According to r²SCAN+rVV10, chalcopyrite NaPN2 (I-42d) has a bulk modulus of 145 GPa.
At the DFT (r2SCAN) level, Hf3SnO8 (P2) shows a bulk modulus of 191 GPa.
At the r²SCAN+rVV10 level, Gd2BiO2 (I4/mmm) shows a volume of 21 Å³ per atom.
At the DFT (r2SCAN) level, Al2TeSe2 (I4_1md) shows a density of 3.90 g/cm³, an energy above competing phases of -21 meV/atom and a cohesive energy of 3.78 eV/atom.
At the hybrid DFT (HSE06) level, Ag3AuGa20S32 (I-42m) shows a magnetic moment of 0.0 μB per atom.
At the r²SCAN0 level, Ca23PdZr4O32 (Cmmm) (remark: the magnetic order is undecided) shows a magnetic moment of 0.0 μB per atom.
According to r²SCAN+rVV10, Dy6Ni2Sn (Immm) has an elongation of the equilibrium shape of 1.08, a flatness of the equilibrium shape of 1.014, a share of the equilibrium shape on its main form of face of 25 %, a mean surface energy of the equilibrium shape of 1.29 J/m² and a sphericity of the equilibrium shape of 0.97.
According to DFT (r2SCAN), YZr (Pbcm) has a density of 5.25 g/cm³, an energy above competing phases of 64 meV/atom, a cohesive energy of 4.84 eV/atom and a states at Fermi level of 0.89 per eV per atom.
At the DFT (r2SCAN) level, Co15B16As (Cm) shows a formation energy of -0.1 eV per atom.
According to r²SCAN+rVV10, Fe6ZnInN2 (Fm-3m) (remark: the magnetic order is undecided) has a largest atomic moment of 2.21 μB, a magnetisation of 1.40 T, a size of the spin polarisation at Fermi level of 79 % and a lead of parallel spins over the best other order of 1 meV per magnetic atom.
At the r²SCAN+D4 level, the (010) surface of monoclinic As2Se3 (P21/c) shows an ionization energy of 5.5 eV.
According to DFT (r2SCAN), Li3Cr2VO6 (C2/m) has a largest atomic moment of 2.37 μB, a magnetisation of 0.00 T and a lead of parallel spins over the best other order of -74 meV per magnetic atom.
At the r²SCAN+rVV10 level, bcc Ba (treated as non-magnetic) shows a formation energy of 0.0 eV per atom.
According to r²SCAN+D4, Zn2Si2As3P (C2) has a volume of 21 Å³ per atom.
At the DFT (r2SCAN) level, the (112) surface of WPd7 (I4/mmm) shows a work function of 4.8 eV.
According to r²SCAN+D4, ZrMo7S16 (Cm) has a bulk modulus of 55 GPa.
At the hybrid DFT (HSE06) level, LaGd15Cu16O48 (R32) (remark: the magnetic order is undecided) shows a largest atomic moment of 6.87 μB and a magnetisation of 0.09 T.
According to r²SCAN+rVV10, DyBr2Cl (C2/m) (remark: 4f moments left out) has a magnetic moment of 0.0 μB per atom.
At the hybrid DFT (HSE06) level, AgCu3Ga4Te8 (P1) shows a theoretical band gap with spin-orbit coupling of 1.07 eV.
According to DFT (r2SCAN), LaCuAl3 (I4mm) has a density of 4.80 g/cm³, an energy above competing phases of -31 meV/atom, a cohesive energy of 4.23 eV/atom and a states at Fermi level of 0.27 per eV per atom.
At the HSE06, as a correction to r²SCAN+rVV10 level, the Ag3AsS4 (010) surface (Pmn2_1) shows an ionisation energy by HSE06 of 6.27 eV and an electron affinity by HSE06 at the most stable face of 4.56 eV.
According to r²SCAN+rVV10, ZrOTe (P4/nmm) has a density of 6.53 g/cm³, an energy above competing phases of 21 meV/atom and a cohesive energy of 6.19 eV/atom.
According to r²SCAN+rVV10, LiTaF6 (R-3) has a theoretical least direct gap of 7.16 eV.
According to a search for surface states (r²SCAN+rVV10), Pb2GeTeSe2 (P3m1) (remark: may differ on a face or cut of like energy) has a theoretical reach of empty surface states into the gap of 0.00 eV, a theoretical reach of filled surface states into the gap of 0.01 eV and a theoretical part of the gap that surface states fill of 0.01 eV.